DFT results

1. orthorhombic ScTiB3 (space group Cmcm, No. 63): r²SCAN electrons per atom (filled shells, Sc 3d) 1.9, band centre from the Fermi level (filled shells, Sc 3d) -2.79 eV, electrons per atom (filled shells, Ti 3d) 2.8, band centre from the Fermi level (filled shells, Ti 3d) -1.71 eV, electrons per atom (filled shells, B 2p) 2.6, band centre from the Fermi level (filled shells, B 2p) -3.55 eV
2. monoclinic La3AuC (space group P21/m, No. 11): r²SCAN electrons per atom (filled shells, La 5d) 2.1, electrons per atom (filled shells, La 4f) 0.2, band centre from the Fermi level (filled shells, La 4f) -1.72 eV, electrons per atom (filled shells, Au 5d) 9.6, band centre from the Fermi level (filled shells, Au 5d) -4.87 eV, electrons per atom (filled shells, C 2p) 3.1
3. monoclinic C18H38N4O7 (space group C2, No. 5): r2SCAN+rVV10 electrons per atom (filled shells, C 2p) 2.8, band centre from the valence band top (filled shells, C 2p) -4.50 eV, electrons per atom (filled shells, H 1s) 0.7, band centre from the valence band top (filled shells, H 1s) -5.27 eV, electrons per atom (filled shells, O 2p) 4.8, band centre from the valence band top (filled shells, O 2p) -2.79 eV
4. orthorhombic Pt3Ge2 (space group Cmcm, No. 63): r²SCAN electrons per atom (filled shells, Pt 5d) 9.0, band centre from the Fermi level (filled shells, Pt 5d) -3.82 eV, electrons per atom (filled shells, Ge 4s) 1.5, band centre from the Fermi level (filled shells, Ge 4s) -9.56 eV, electrons per atom (filled shells, Ge 4p) 2.7, band centre from the Fermi level (filled shells, Ge 4p) -4.74 eV
5. Fe7Ir (space group P4/mmm): r²SCAN electrons per atom (filled shells, Fe 3d) 6.7, band centre from the Fermi level (filled shells, Fe 3d) -2.43 eV, electrons per atom (filled shells, Ir 5d) 8.1, band centre from the Fermi level (filled shells, Ir 5d) -3.31 eV
6. ScHfPt4In2 (space group P-6m2): r²SCAN electrons per atom (filled shells, In 5s) 1.2, band centre from the Fermi level (filled shells, In 5s) -6.46 eV, electrons per atom (filled shells, In 5p) 2.3, band centre from the Fermi level (filled shells, In 5p) -3.59 eV
7. tetragonal La2Ru5Ga9 (space group I4/mmm, No. 139): r²SCAN electrons per atom (filled shells, La 5d) 2.4, band centre from the Fermi level (filled shells, La 5d) -2.92 eV, electrons per atom (filled shells, La 4f) 0.2, band centre from the Fermi level (filled shells, La 4f) -1.75 eV, electrons per atom (filled shells, Ru 4d) 7.4, band centre from the Fermi level (filled shells, Ru 4d) -2.33 eV
8. Cu3Cr4(PO4)6 (space group P-1): r2SCAN+U electrons per atom (filled shells, Cu 3d) 9.2, band centre from the valence band top (filled shells, Cu 3d) -3.96 eV, electrons per atom (filled shells, Cr 3d) 4.0, band centre from the valence band top (filled shells, Cr 3d) -2.50 eV, electrons per atom (filled shells, P 3p) 1.0, band centre from the valence band top (filled shells, P 3p) -6.05 eV
9. Ca3Ce2ZrN6 (space group C2/m): r²SCAN electrons per atom (filled shells, N 2p) 4.2, band centre from the valence band top (filled shells, N 2p) -1.39 eV
10. triclinic antimony(III) azide (space group P-1, No. 2): r2SCAN+rVV10 electrons per atom (filled shells, Sb 5s) 1.8, band centre from the valence band top (filled shells, Sb 5s) -7.34 eV, electrons per atom (filled shells, Sb 5p) 1.8, band centre from the valence band top (filled shells, Sb 5p) -4.92 eV, electrons per atom (filled shells, N 2p) 3.2, band centre from the valence band top (filled shells, N 2p) -5.06 eV
11. Y2AlGe6 (space group C2/m): r²SCAN electrons per atom (filled shells, Ge 4p) 2.8, band centre from the Fermi level (filled shells, Ge 4p) -3.72 eV
12. monoclinic SrPd7Sb2P2 (space group C2/m, No. 12): r²SCAN electrons per atom (filled shells, Pd 4d) 9.3, band centre from the Fermi level (filled shells, Pd 4d) -3.42 eV, electrons per atom (filled shells, Sb 5s) 1.7, band centre from the Fermi level (filled shells, Sb 5s) -9.65 eV, electrons per atom (filled shells, Sb 5p) 3.2, band centre from the Fermi level (filled shells, Sb 5p) -4.03 eV
13. orthorhombic Pd3PtAs2 (space group Cmc21, No. 36): r²SCAN electrons per atom (filled shells, Pd 4d) 9.2, band centre from the Fermi level (filled shells, Pd 4d) -3.10 eV, electrons per atom (filled shells, Pt 5d) 8.8, band centre from the Fermi level (filled shells, Pt 5d) -3.78 eV, electrons per atom (filled shells, As 4s) 1.7, band centre from the Fermi level (filled shells, As 4s) -11.97 eV
14. ZnIn2GaSn2 (space group Ibam): r²SCAN electrons per atom (filled shells, Ga 4s) 1.4, band centre from the Fermi level (filled shells, Ga 4s) -5.39 eV, electrons per atom (filled shells, Ga 4p) 1.9, band centre from the Fermi level (filled shells, Ga 4p) -4.14 eV, electrons per atom (filled shells, Sn 5s) 1.5, band centre from the Fermi level (filled shells, Sn 5s) -7.13 eV
15. tetragonal AcMgHgH (space group P4/nmm, No. 129): r²SCAN electrons per atom (filled shells, H 1s) 1.1, band centre from the Fermi level (filled shells, H 1s) -4.38 eV
16. SnSb4Te7 (space group P21/m): r2SCAN+rVV10 electrons per atom (filled shells, Sn 5s) 1.9, band centre from the valence band top (filled shells, Sn 5s) -6.20 eV, electrons per atom (filled shells, Sn 5p) 2.0, electrons per atom (filled shells, Sb 5s) 1.9, band centre from the valence band top (filled shells, Sb 5s) -9.07 eV, electrons per atom (filled shells, Sb 5p) 2.8
17. orthorhombic HfWB2 (space group Amm2, No. 38): r²SCAN electrons per atom (filled shells, Hf 5d) 3.1, band centre from the Fermi level (filled shells, Hf 5d) -3.57 eV, electrons per atom (filled shells, W 5d) 4.9, band centre from the Fermi level (filled shells, W 5d) -3.38 eV, electrons per atom (filled shells, B 2p) 2.5, band centre from the Fermi level (filled shells, B 2p) -4.95 eV
18. tetragonal La2Ir3AuSi4 (space group P-4m2, No. 115): r²SCAN electrons per atom (filled shells, Au 5d) 9.5, band centre from the Fermi level (filled shells, Au 5d) -5.81 eV, electrons per atom (filled shells, Si 3p) 2.8, band centre from the Fermi level (filled shells, Si 3p) -3.85 eV
19. tetragonal Cm2GeMoO8 (space group I-4, No. 82): r²SCAN electrons per atom (filled shells, Cm 6d) 1.1, band centre from the valence band top (filled shells, Cm 6d) -3.47 eV, electrons per atom (filled shells, Cm 5f) 7.1, band centre from the valence band top (filled shells, Cm 5f) -0.63 eV, electrons per atom (filled shells, Ge 4s) 0.6, band centre from the valence band top (filled shells, Ge 4s) -6.68 eV
20. monoclinic Rb6AgI5 (space group C2/m, No. 12): r2SCAN+rVV10 electrons per atom (filled shells, Rb 4p) 6.0, band centre from the valence band top (filled shells, Rb 4p) -10.95 eV, electrons per atom (filled shells, Ag 4d) 10, band centre from the valence band top (filled shells, Ag 4d) -2.57 eV, electrons per atom (filled shells, I 5p) 5.7, band centre from the valence band top (filled shells, I 5p) -2.03 eV
21. AuSb2 (space group Cmcm): r2SCAN+rVV10 electrons per atom (filled shells, Au 5d) 9.6, band centre from the Fermi level (filled shells, Au 5d) -5.17 eV, electrons per atom (filled shells, Sb 5s) 1.8, band centre from the Fermi level (filled shells, Sb 5s) -9.22 eV, electrons per atom (filled shells, Sb 5p) 3.3, band centre from the Fermi level (filled shells, Sb 5p) -3.28 eV
22. orthorhombic TlCuZrTe2S (space group Cmcm, No. 63): r2SCAN+rVV10 electrons per atom (filled shells, Tl 6s) 1.9, band centre from the Fermi level (filled shells, Tl 6s) -5.38 eV, electrons per atom (filled shells, Tl 6p) 1.1, electrons per atom (filled shells, Cu 3d) 9.7, band centre from the Fermi level (filled shells, Cu 3d) -2.88 eV, electrons per atom (filled shells, Zr 4d) 2.9
23. orthorhombic Sc2ZrFe4Si4 (space group Immm, No. 71): r²SCAN electrons per atom (filled shells, Si 3p) 3.2, band centre from the Fermi level (filled shells, Si 3p) -3.38 eV
24. tetragonal LaNbGe (space group P4/nmm, No. 129): r²SCAN electrons per atom (filled shells, La 5d) 2.2, band centre from the Fermi level (filled shells, La 5d) -1.67 eV, electrons per atom (filled shells, La 4f) 0.1, band centre from the Fermi level (filled shells, La 4f) -1.21 eV, electrons per atom (filled shells, Nb 4d) 4.2, band centre from the Fermi level (filled shells, Nb 4d) -1.66 eV